Ca2 Cr1 N3 (100) [P-1, No. 2] (4.7-Å-thick slab) was studied in HSE06, where its mean distance to the nearest neighbour equals 1.912 Å, its distance between the film's outermost nuclei equals 4.064 Å and its shortest distance between two atoms equals 1.647 Å.
Within r²SCAN, Cu2 Li1 Si1 (110) [Fm-3m, No. 225] (8.0-Å-thick slab) is found to have a mean distance to the nearest neighbour of 2.430 Å, a distance between the film's outermost nuclei of 7.016 Å and a shortest distance between two atoms of 2.390 Å.
Within r²SCAN, Ni2 Sb1 Zr2 (100) [P4/mbm, No. 127] (10.2-Å-thick slab) is found to have a mean distance to the nearest neighbour of 2.555 Å, a distance between the film's outermost nuclei of 8.616 Å and a shortest distance between two atoms of 2.375 Å.
Within HSE06+D3, a 2D slab of Al2 Mg2 S3 Te2 [P-3m1, No. 164] (1-layer) is found to have a mean distance to the nearest neighbour of 2.420 Å, a height between the outermost atoms of 12.38 Å and a lattice constant a of 3.930 Å.
Within r²SCAN, Ca1 O6 Sr1 Ti2 (100) [I-42m, No. 121] (8.1-Å-thick slab) is found to have a mean distance to the nearest neighbour of 1.990 Å, a distance between the film's outermost nuclei of 7.384 Å and a shortest distance between two atoms of 1.764 Å.
Within HSE06, Cs3 O4 Ta1 (100) [I-42m, No. 121] (15.3-Å-thick slab) is found to have a mean distance to the nearest neighbour of 2.253 Å, a distance between the film's outermost nuclei of 14.00 Å and a shortest distance between two atoms of 1.849 Å.
Within PBEsol, Pd2 V1 (100) [Immm, No. 71] (9.4-Å-thick slab) is found to have a mean distance to the nearest neighbour of 2.566 Å, a distance between the film's outermost nuclei of 8.036 Å and a shortest distance between two atoms of 2.335 Å.
A (110) film of Sr2PdCuAs4 (about 8 Å thick (on the ordered crystal's own axes), with Co for the outermost Pd) was studied in PBEsol, where its mean distance to the nearest neighbour equals 2.546 Å, its height between the outermost atoms equals 6.495 Å and its distance from a replaced site to the nearest atom of the rest of the film equals 2.197 Å.
Within PBEsol, a (100)-oriented film of Al1 Au2 La1 Zn1 (ca. 8 Å thick, outermost aluminum exchanged for germanium) is found to have a mean distance to the nearest neighbour of 2.636 Å, a height between the outermost atoms of 6.509 Å and a distance from a replaced site to the nearest atom of the rest of the film of 2.476 Å.
Within HSE06, magnesium dicarbide (100) [P4<sub>2</sub>/mnm, No. 136] (11.8-Å-thick slab) is found to have a mean distance to the nearest neighbour of 1.553 Å, a distance between the film's outermost nuclei of 10.68 Å and a shortest distance between two atoms of 1.243 Å.
Mg1 Pb3 S2 Se2 (10-10) [R-3m, No. 166] (5.9-Å-thick slab) was studied in HSE06, where its mean distance to the nearest neighbour equals 2.649 Å, its distance between the film's outermost nuclei equals 6.375 Å and its shortest distance between two atoms equals 2.416 Å.
C1 Hf2 Zn1 (001) [Cmcm, No. 63] (4.5-Å-thick slab) was studied in r²SCAN, where its mean distance to the nearest neighbour equals 2.356 Å, its distance between the film's outermost nuclei equals 2.392 Å and its shortest distance between two atoms equals 2.239 Å.
Within PBEsol, a (10-11)-oriented film of rubidium hexachlorohafnate (≈12-Å-thick layer, film plane {111} in the underlying cubic frame, outermost Rb exchanged for Tl) is found to have a mean distance to the nearest neighbour of 2.632 Å, a height between the outermost atoms of 8.646 Å and a distance from a replaced site to the nearest atom of the rest of the film of 3.132 Å.
Within r²SCAN, Ba1 In2 Pt1 (001) [Cmcm, No. 63] (12.0-Å-thick slab) is found to have a mean distance to the nearest neighbour of 2.886 Å, a distance between the film's outermost nuclei of 10.96 Å and a shortest distance between two atoms of 2.731 Å.
The (110) surface of Au4Ag5 [I4/mmm] (6.1 Å film) was studied in r²SCAN, where its mean distance to the nearest neighbour equals 2.863 Å, its distance between the film's outermost nuclei equals 4.128 Å and its shortest distance between two atoms equals 2.855 Å.
The (100) surface of Zn3Sb2 [P-1] (8.4 Å film) was studied in PBEsol, where its mean distance to the nearest neighbour equals 2.584 Å, its distance between the film's outermost nuclei equals 7.343 Å and its shortest distance between two atoms equals 2.486 Å.